| Formula | Case | Functional | Te(5p) character of the hole left by vertical ionisation [%] | O(2p) character of the hole left by vertical ionisation [%] | Root-mean-square radius of the orbital emptied on vertical ionisation [Å] |
|---|---|---|---|---|---|
| gaseous TeMe(OSiMe3) | name: methyl(trimethylsiloxo)tellurium | ωB97M-V//ωB97X-D3(BJ) | 88 | 8 | 1.7 |